crystal & symmetry & system & method & remark & result & measured \\
\hline
Ra2CaWO6 & Fm-3m & - & MS0 & doubtful: it includes the strain energy of another functional's geometry & formation energy -2.90 eV/atom & - \\
LaYSeS(11-20) surface & R3m, #160 & 16.1 Å thin film & DFT-r2SCAN & - & average nearest-neighbor distance 2.788 Å; slab thickness between the outermost nuclei 14.55 Å; shortest interatomic contact 2.606 Å & - \\
LiNbTe2 & P63/mmc & Ti substituting for Nb, 1 in 8 & DFT-HSE06 & doubtful: it includes the strain energy of another functional's geometry & ΔE$_{sub}$ -0.26 eV & - \\
Cs$_{3}$VO$_{2}$S$_{2}$(100) surface & Imm2, #44 & 13.0 Å thin film & DFT-HSE06 & - & calculated band gap E$_{g}$ 3.22 eV & - \\
hafnium triselenide (HfSe$_{3}$) & P2$_{1}$/m, #11 & Pd$_\text{Se}$ center (site 3 of 3), substitution level 1/24 & r2SCAN+rVV10 & - & cell parameter a 5.390 Å; length of lattice vector b 3.713 Å; unit-cell parameter c 9.444 Å; ⟨d$_{NN}$⟩ (dopant site, 4-fold coordination) 2.809 Å; ΔV$_{atom}$/V$_{atom}$ -0.745 % & - \\
CdHgZn6Se8 & Cm & - & MACE-MPA-0 (machine-learned potential) & - & Hill-averaged shear modulus G$_{H}$ 20.61 GPa; aggregate Young's modulus Y (VRH) 54.66 GPa; highest Gamma-point phonon wavenumber of the calculated cell 222.1 cm-1; ν$_{VRH}$ 0.326; polycrystalline longitudinal sound velocity 3.815 km/s; polycrystalline shear wave velocity 1.940 km/s & - \\
Al$_{5}$InGa$_{6}$O$_{18}$ & P1, #1 & - & DFT-PBEsol & - & formation energy -2.31 eV/atom & - \\
Si$_{3}$CSn$_{2}$ & Cm, #8 & neutral v$_\text{C}$ center, pure-element reservoirs, 36-atom supercell & DFT-r2SCAN & - & formation energy 0.59 eV & - \\
Ta$_{2}$W$_{3}$S$_{8}$Se$_{2}$ & P1, #1 & vanadium replacing tantalum (site 2 of 2), substitution level 1/4 & HISS & doubtful: the average over energy may be far from the value at the Fermi level itself, and can even change the other way & N(E) within ~0.4 eV of E$_{F}$ 0.128 states/eV per atom & - \\
Ni$_{9}$Zn$_{2}$Sb & P4/mmm, #123 & - & PBEsol+DMFT & - & largest local d moment surviving at long times in the paramagnet 0.285 μ_B; largest instantaneous d-shell magnetic moment 1.010 μ_B & - \\
Rh$_{2}$NiAl$_{4}$(11-20) surface & R-3m, #166 & 10.3 Å thin film & r2SCAN+rVV10 & - & surface formation energy 2.07 J/m^2 & - \\
Zr$_{2}$TiTe$_{6}$ & - & neutral Zr$_\text{Te}$ center (next to 2 Ti and 1 Zr) in a sheet, pure-element reservoirs, 27-atom supercell & DFT-PBEsol & - & formation energy 2.51 eV & - \\
LaCrAs$_{2}$ & R-3m, #166 & - & r2SCAN+rVV10 & - & N(E) within ~0.2 eV of E$_{F}$ 0.102 states/eV per atom; spin polarization P close to the Fermi level -14.68 %; maximum site-projected spin moment 3.200 μ_B & - \\
InAl$_{2}$NP$_{2}$ & Imm2, #44 & - & r2SCAN+D4 & - & volume per atom 18.1 Å^3/atom & - \\
lithium potassium sulfate (KLiSO$_{4}$) & P6$_{3}$, #173 & Cl$_\text{O}$ center (2-fold site), substitution level 1/24 & r2SCAN+rVV10 & doubtful: it includes the strain energy of another functional's geometry & ΔE$_{sub}$ 3.25 eV & - \\
cassiterite (tin dioxide) & - & - & HSE12 & - & calculated lowest direct bandgap 3.435 eV & band gap = 3.6 eV (tetragonal) \\